rev-vdW-DF2 run on solid Ta(C5H10N)5 (C5H10N has SMILES C1CC[N-]CC1), molecular crystal, space group P21/c, 4 formula units per primitive cell (remark: this method missed its lab check on differences between like compounds; this functional's sublimation energies depend on the pseudopotentials) finished: magnitude of the static lattice energy (vibrations neglected) = 152.7 kJ/mol, estimated sublimation enthalpy ΔH_sub at 298 K (static ΔE_sub − 2RT) = 147.7 kJ/mol, negative of the intermolecular lattice energy = 161.6 kJ/mol, energy change on relaxing an isolated molecule from its crystal geometry = -8.9 kJ/mol
r2SCAN-D4//rev-vdW-DF2 run on solid Zr(C17H33N2Si2)(Me) (C17H33N2Si2 has SMILES CC(C)(C)[N-][Si](C)(C)c1ccc[c-]1[Si](C)(C)[N-]C(C)(C)C), molecular crystal, space group P21/c, 4 formula units per primitive cell (remark: the same calculation in rev-vdW-DF2 missed its lab check on differences between like compounds) finished: magnitude of the static lattice energy (vibrations neglected) = 107.7 kJ/mol, estimated sublimation enthalpy ΔH_sub at 298 K (static ΔE_sub − 2RT) = 102.8 kJ/mol, D4 dispersion correction to the static sublimation energy = 79.0 kJ/mol
rev-vdW-DF2 run on crystal-to-vapor transition 1/2 Ga2I6 → GaI3, molecular crystal, space group P21/c, 2 formula units per primitive cell (remark: this method missed its lab check on differences between like compounds; this functional's sublimation energies depend on the pseudopotentials) finished: magnitude of the static lattice energy (vibrations neglected) = 102.2 kJ/mol, ΔH_sub(298 K) = 97.3 kJ/mol
rev-vdW-DF2 run on solid Mo(C9H14Si)(CO)3 (C9H14Si has SMILES C[Si](C)(C)c1ccccc1), molecular crystal, space group P-1, 2 formula units per primitive cell (remark: this method missed its lab check on differences between like compounds; this functional's sublimation energies depend on the pseudopotentials) finished: magnitude of the static lattice energy (vibrations neglected) = 117.1 kJ/mol, estimated sublimation enthalpy ΔH_sub at 298 K (static ΔE_sub − 2RT) = 112.2 kJ/mol, negative of the intermolecular lattice energy = 123.6 kJ/mol, energy change on relaxing an isolated molecule from its crystal geometry = -6.5 kJ/mol